Calculated properties

crystal  case  method  remark  result
initially clean RuAl(110) after adsorption of 12.0 S atoms per nm²  in-plane supercell area: 1.00 nm2  r2SCAN+rVV10  a rebuilt layer, which a real surface needn't reach; from a provisional projection; r2SCAN+rVV10's magnetism here may be an artefact  mean ICOHP of the intact back bonds to Ru before the modification (lifted surface Al bonded to 3 S of the added atoms) -2.08 eV; mean ICOHP of the intact back bonds to Ru after the modification (lifted surface Al bonded to 3 S of the added atoms) -1.80 eV
O-adsorbed Ru(10-10) (θ = 17.4 O/nm², initially adsorbate-free surface)  in-plane supercell area: 0.92 nm2  r2SCAN+rVV10  a rebuilt layer, which a real surface needn't reach; from a provisional projection; r2SCAN+rVV10's magnetism here may be an artefact  mean ICOHP of the intact back bonds to Ru before the modification (lifted surface Ru bonded to 4 O of the added atoms) -1.76 eV; mean ICOHP of the intact back bonds to Ru after the modification (lifted surface Ru bonded to 4 O of the added atoms) -1.45 eV